DFT results

InAl3PAs3 (Pmm2), at 8 GPa by DFT (PBEsol) (remark: doubtful) -> low-frequency dielectric constant 11.6
iron(III) oxide (R3̄c, no. 167) by LAK (remark: doubtful: it includes the strain energy of another functional's geometry) -> formation energy from the elements -1.40 eV/atom [measured: formation enthalpy -1.708 eV/atom]